α-quartz SiO$_2$(0001), geminal silanol density 9.7 nm⁻², gain peak (mostly the antisymmetric C-H stretch of CH3 bonded to Si) in the infrared difference spectrum (after less before, reacting groups only, field normal to the surface, 20 cm-1 line width) of the step O-H* + SiMe3(NMe2) → O-SiMe3* + HNMe2, in-plane cell area of 1.4 nm² by r²SCAN+rVV10 (remark: such values missed their lab check in r2SCAN+rVV10; the product may have lower forms) => harmonic normal-mode frequency 3097 cm-1
reaction Ni(CH2CHCH2)(Cp)* → Ni(CH2CHCH)(Cp)* + H* on Al/Ni-terminated NiAl(110) precovered with 22.4 Ni per nm², in-plane cell area 0.94 nm² by harmonic transition-state theory on r²SCAN+rVV10//rev-vdW-DF2 (remark: the same calculation in rev-vdW-DF2 missed its lab check on clean surfaces' barriers; the surface itself rearranges; may include the slab's own magnetism; the layer rearranges into a higher form than its reference, and a lower one may exist; only an estimate, as no saddle converged; may be too fast, as any rise to the separated fragments isn't counted) => common logarithm of the reaction probability per molecule striking the surface from the gas at 300 °C 0.0
amorphous In-Zn-O with In:Zn = 2:1, O atom (bonded to 3 In and 1 Zn; 2.96 Å from the defect) at interstitial H (charge -1; as H on metal; nearest metals Zn at 1.6 Å, Zn at 2.4 Å, In at 2.7 Å, In at 3.3 Å and In at 3.4 Å) by r²SCAN (remark: such values missed their lab check; a learned potential made the glass; usually not the lowest form at this charge) => oxygen-17 quadrupolar coupling C_Q 0.68 MHz, asymmetry parameter of the nuclear quadrupole interaction 0.54
bare Si(100), with buckled dimers (p(2×2)), Hf atom (bonded to 4 N, and to 2 Si of the surface) of intact adsorbed Hf(NEtMe)4, coverage 0.42 per nm² by r²SCAN ΔSCF on r²SCAN+rVV10 geometries (remark: not checked against measurements; less sure for a transition metal in a compound) => initial-state component of the Hf 4f7/2 CLS relative to Hf bonded to 4 N in gaseous TEMAH 2.80 eV
amorphous Na2Si2O5, reaction Na-O + H2 → Na-H + H-O of one molecule with one Na-O bond, lowest found in a search over such bonds by PBE0-D3(BJ) on r²SCAN+rVV10 geometries (remark: the same calculation in r2SCAN+rVV10 missed its lab check on reaction energies; a learned potential made the glass; the search is unsure in glasses with a metal; the attacked bond doesn't fully break) => reaction energy relative to the gas-phase molecule and the pristine glass (negative = exothermic) 0.42 eV
reaction 5 ZrCp2Cl2(g) + Si2Cl6(g) → ZrSi2(s) + 4 ZrCl4(g) + 25 C2H2(g) by rev-vdW-DF2 (remark: this method missed its lab check, putting depositions too far uphill) => electronic energy of reaction 60.18 eV, ΔG$_{rxn}$ (200 °C, each gas at 1 bar) 38.63 eV, ΔG$_{rxn}$ (300 °C, each gas at 1 bar) 34.67 eV, ΔG$_{rxn}$ (400 °C, each gas at 1 bar) 30.68 eV
O$_3$* → O$_2$* + O* on Ir(211) already carrying 1.8 × 10¹⁴ CH$_2$CHCH$_2$/cm², in-plane cell area 1.09 nm² by optB88-vdW//rev-vdW-DF2 (remark: the same calculation in rev-vdW-DF2 missed its lab check on clean surfaces' barriers; a stray imaginary mode, so a lower structure may lie near; an adsorbed state may be short-lived; it may split as it lands; no saddle, as the path falls straight to the products; the top lies below the separated reactants or products) => barrier along the proposed path, relative to the adsorbed reactant -0.01 eV
amorphous 1:1:2 indium-gallium-zinc oxide, Zn atom (bonded to 5 O; 2.81 Å from the defect) at interstitial H (charge +1; as a hydroxyl; nearest metals Zn at 2.4 Å, Zn at 2.6 Å, Zn at 2.8 Å, Ga at 2.9 Å and In at 3.0 Å) by r²SCAN (remark: not checked against measurements; a learned potential made the glass; includes a lasting rearrangement of the glass; without the cell's charged background, about 0.2 eV higher per unit of positive charge; with the core hole its sign may differ) => initial-state contribution to the Zn 1s binding energy shift from the average over Zn atoms in the defect-free film 0.27 eV, initial-state Zn 1s core-level binding energy shift relative to the same atom in the defect-free structure -0.14 eV